Simulation summary

formula, space group, case, functional, remark, result
reaction Al(CH3CH(CH2)CH3)2(Cp)* → Al(CH3CH(CH2)CH3)2* + (Cp)* on Al/Cu-terminated η2-CuAl(001) (axes b < c < a), -, -, optB88-vdW//rev-vdW-DF2, the same calculation in rev-vdW-DF2 missed its lab check, transition-state energy relative to the gas-phase reactant -1.64 eV
gaseous Mo(NtBu)F, -, name: (tert-butylimido)fluoromolybdenum, G0W0@ωB97X-D3(BJ)//ωB97X-D3(BJ), not checked against measurements, "binding energy of occupied level 1, counted from the highest, with levels of like energy grouped 8.1 eV; binding energy of occupied level 2, counted from the highest, with levels of like energy grouped 9.1 eV; binding energy of occupied level 3, counted from the highest, with levels of like energy grouped 10.2 eV; binding energy of occupied level 4, counted from the highest, with levels of like energy grouped 10.4 eV; binding energy of occupied level 5, counted from the highest, with levels of like energy grouped 12.3 eV; binding energy of occupied level 6, counted from the highest, with levels of like energy grouped 12.5 eV"
V_O in a-In-La-O (In:La = 5:1), -, "EF = E_CBM, μ = ½E(O2)", DD-PBE0, a learned potential made the glass; not checked against measurements, "root-mean-square deviation of the formation energy from its site average, charge +2 0.53 eV"
orthorhombic Hf0.5Zr0.5O2(100) on amorphous SiO2, -, added N atom (bonded to 2 O at 1.17 to 1.28 Å and 1 Si at 1.88 Å; 1.4 Å into the amorphous SiO2 from the interface) at an O vacancy with added N (charge +5; 1.4 Å into the amorphous SiO2 from the interface) in a stack, HSE06, one small model of the interface; the alloy is an ordered stand-in; includes a wider rearrangement of the stack; atoms move off their sites, ground-state intrinsic atomic orbital charge q_IAO of N 0.35 e
"ZrO2:Nd (Pca2₁, 6.25% cation-site substitution, 1.56% of O sites vacant for charge balance)", -, "Zr30Nd2O63 SQS supercell, one configuration, matched to the polar phase's (111) plane at -2% biaxial strain, own lowest-energy orientation", PBEsol, not checked against measurements, ΔE relative to the polar Pca2_1 film -0.7 meV per formula unit
heavily doped Si (Fd-3m) with Mg substituting for 0.781% of the host atoms (3.9×10²⁰ cm⁻³), -, "non-SOC calculation, ordered array of neutral impurities, host at its undoped r2SCAN lattice constants", LAK on r²SCAN geometries, not checked against measurements; its carriers are neither clearly free nor bound; the valence band edge is ill-defined, "computed majority-spin in-gap impurity band centroid above the valence band edge 0.06 eV; computed minimum energy E_min of the impurity-derived majority-spin gap states (vs. VBM) 0.01 eV; computed majority-spin in-gap impurity band maximum above the valence band edge 0.18 eV; in-gap impurity band filling (majority spin) 100 %; in-gap IB weight on Mg (majority spin, ↑) 4 %; contribution of the atoms neighboring Mg to the majority-spin in-gap impurity band 26 %"
adsorbate-free Ru(0001), -, "band of the antisymmetric Ru-N stretch of NH2 bonded to two Ru (one mode per cell) at the reacting site before the step NH2* → NH* + H* (earlier: NH2 is adsorbed alone), simulation cell of 1.0 nm²", rev-vdW-DF2, -, average length of the stretching bonds 2.113 Å
a-GaZnO (Ga:Zn = 5:1), -, "O atom (bonded to 2 Ga and 2 Zn; 2.93 Å from the defect) at an O vacancy holding two H (charge +2; as one H on metal and a hydroxyl; the missing O was bonded to 3 Ga; nearest metals Ga at 1.8 Å, Ga at 1.8 Å, Ga at 2.5 Å, Ga at 3.3 Å and Ga at 3.4 Å)", LAK on r²SCAN geometries, such values missed their lab check; a learned potential made the glass, C_Q(¹⁷O) 3.67 MHz
bare GaP(110) surface, -, "etch step *GaCl + HCl(g) → *GaCl-Cl + H (on 1 P), where Cl is shared with Ga (HCl splitting its H-Cl bond; once the site has reacted with 1 HCl), cell area 1.25 nm²", ωB97M-V//r²SCAN+rVV10, not checked against measurements; a higher saddle may lie on the way; the saddle covers only a later part of the step; the saddle covers only part of the step, activation energy of the reverse reaction 0.04 eV
aqueous cleavage of the Si-O bond of Si(C(CH3)3)(OH)2-OSiH3 (a cluster model of a low-k film or a silane's monolayer) by acid hydrolysis with H3O⁺, -, "microsolvated by 3 extra waters, 1 mol/L etchant, associative route", ωB97M-V/C-PCM//B3LYP-D4, "this method missed its lab check; in ωB97M-V/SMD it lies below a neighboring minimum, so is no barrier from that side; probably too high, as the hydronium must stay beside the bond", free energy of the second transition state (Si–O bond breaking) relative to the isolated reactants at 25 °C 94.0 kJ mol⁻¹
"Ni(CH2CHCH2)2 + SiH3N(CH3)2 → Ni(CH2CHCH2)(N(CH3)2) + SiH3CH2CHCH2 (ligand exchange, gas phase)", -, -, ωB97M-V//ωB97X-D3(BJ) (ωB97X-V for some structures), not checked against measurements, enthalpy of the singlet transition state for step 2 of 2 relative to the separated reactants at 298 K 101.4 kJ mol⁻¹
monoclinic HfO2, P21/c, "In on Hf's site next to Ta on Hf's site, charge -1, spin 1/2, about C1 symmetry, nucleus: Ta with 7 O at 2.01 to 2.23 Å, part of the defect and with the most spin", HSE06, -, Voronoi spin population of the atom 0.685 electrons; s-orbital spin population in the atom's PAW sphere 0.081 electrons; Np↑ − Np↓ in the atom's PAW sphere 0.002 electrons; atomic d spin population ρd (PAW sphere) 0.678 electrons; atomic f spin population ρf (PAW sphere) 0.001 electrons
gas-phase abstraction Cu(hfac)(cod) + H → Cu(cyclo[CH2CH2CHCHCH2CHCHCH])(hfac) + H2, -, "cod: 1,5-cyclooctadiene, hfac: hexafluoroacetylacetonate", transition-state theory with Eckart tunneling on r²SCAN-D4//ωB97X-D3(BJ), not checked against measurements, log10 of the high-pressure-limit rate constant (cm³ molecule⁻¹ s⁻¹) at 100 °C -9.2; log10 of the high-pressure-limit rate constant (cm³ molecule⁻¹ s⁻¹) at 200 °C -9.4; log10 of the high-pressure-limit rate constant (cm³ molecule⁻¹ s⁻¹) at 300 °C -9.6; log10 of the high-pressure-limit rate constant (cm³ molecule⁻¹ s⁻¹) at 400 °C -9.7
S/Nb(110) with 13.0 S atoms nm⁻² adsorbed on the originally clean surface, -, "removal of one surface atom as Nb(g), cell area 0.92 nm²", r²SCAN+rVV10, "not checked against measurements; a rebuilt layer, which a real surface needn't reach; an upper bound", "lowest-energy removal cost among the sites examined, any ligands taken off the surface 7.87 eV"
OsAl intermetallic, "Pm-3m, #221", "free-standing [110] NW (diameter 0.8 nm), 16 atoms per unit cell, composition Al8Os8", PBEsol + non-self-consistent spin-orbit coupling on rescaled r²SCAN geometries, "partly reconstructed from the ideal cut; functionals differ widely on its moments; its moments gain little, and may vanish with more k-points; run without spin, though it may be magnetic", density of states at the Fermi level 0.754 states/(eV atom)
4H-CSi, "P63mc, #186", "F–As complex (F_C–As_Si), 4H polytype, charge +1, spin 1/2, on the hexagonal site of Si and the quasi-cubic site of C, about C1 symmetry, nucleus: Si with 4 C at 1.88 to 1.89 Å, 2.94 Å from the atom with the most spin", DD-PBE0 on HSE06 geometries, the isotropic part lacks core polarization, isotropic hyperfine constant a(²⁹Si) -38.4 MHz; axial component b of the ²⁹Si hyperfine tensor (A∥ = a + 2b) -2.03 MHz
a-GaZnO (Ga:Zn = 2:1), -, "H atom (of a hydroxyl; nearest O at 0.966 and 2.19 Å; its O has Ga at 1.99 Å (which has 5 O), Ga at 2.01 Å (5 O)) at interstitial H (charge -1; as a hydroxyl; nearest metals Ga at 2.5 Å, Ga at 2.5 Å, Ga at 2.6 Å, Ga at 3.0 Å and Ga at 3.1 Å)", HSE06 on r²SCAN geometries, "such values missed their lab check, which had only other elements; a learned potential made the glass; metals trap two of the electrons; includes a lasting rearrangement of the glass", quadrupolar coupling C_Q(²H) 0.297 MHz; asymmetry parameter η of the electric field gradient tensor 0.01
a-InZnO (In:Zn = 2:1), -, "O atom (bonded to 3 In and 1 Zn at 2.10 to 2.20 Å), defect-free, melt-quenched sample 3", LAK on r²SCAN geometries, such values missed their lab check; a learned potential made the glass, C_Q(¹⁷O) -2.49 MHz
protonolysis reaction SiCl3I(g) + HI(g) → SiCl2I2(g) + HCl(g), -, -, PW6B95-D3(BJ)//ωB97X-D3(BJ), the same calculation in ωB97M-V missed its lab check on activation energies, "enthalpy of activation at 298 K (singlet pathway, from separated reactants) 164.1 kJ mol⁻¹"
Ga2O3 with an amorphous structure, -, "O atom (bonded to 4 Ga; 2.90 Å from the defect) at an O vacancy (charge +2; the missing O was bonded to 3 Ga; nearest metals Ga at 1.6 Å, Ga at 2.1 Å, Ga at 2.2 Å, Ga at 3.1 Å and Ga at 3.3 Å)", r2SCAN, "not checked against measurements; a learned potential made the glass; includes a lasting rearrangement of the glass; without the cell's charged background, about 0.2 eV higher per unit of positive charge; with the core hole its sign may differ", initial-state O 1s binding energy relative to the average for oxygen in the defect-free film 0.38 eV; defect-induced initial-state shift in the O 1s binding energy of the same atom 0.16 eV
"Sn-doped GaSb (F-43m, 5.5×10²⁰ cm⁻³, 3.12% of Ga sites substituted)", -, "non-SOC calculation, ordered array of charge-neutral dopants, undoped r2SCAN+rVV10 cell parameters", r2SCAN, not checked against measurements; the sampled k-points may miss some valleys, "Fermi level referenced to the CBM in the charged, jellium-compensated undoped cell with as many conduction electrons 0.539 eV"
a-InGaO (In:Ga = 3:1), -, "In atom (bonded to 6 O; 3.63 Å from the defect) at interstitial H (charge -1; as H on metal; nearest metals In at 1.7 Å, In at 2.1 Å, In at 2.9 Å, Ga at 3.0 Å and In at 3.6 Å)", HSE06 on r²SCAN geometries, "such values missed their lab check, which had only other elements; a learned potential made the glass; usually not the lowest form at this charge; includes a lasting rearrangement of the glass", ¹¹⁵In NMR quadrupolar coupling parameter C_Q 166 MHz
C_2O≡Si• center near the SiO2/3C-SiC(001) interface, -, 0.8 Å into the 3C-SiC from interface 1, HISS, one site in one model; one charge is only metastable; the same calculation in HSE06 failed its lab check, transition level above valence band of 3C-SiC (0/-1) 3.14 eV
a-GaZnO (Ga:Zn = 1:1), -, "O atom (bonded to 3 Ga; 3.03 Å from the defect) at interstitial H (charge -1; as H on metal; nearest metals Zn at 1.7 Å, Zn at 1.8 Å, Ga at 3.0 Å, Ga at 3.1 Å and Ga at 3.1 Å)", r2SCAN, "not checked against measurements; a learned potential made the glass; usually not the lowest form at this charge; without the cell's charged background, about 0.2 eV higher per unit of positive charge; with the core hole its sign may differ", initial-state O 1s binding energy relative to the average for oxygen in the defect-free film 0.45 eV; defect-induced initial-state shift in the O 1s binding energy of the same atom -0.05 eV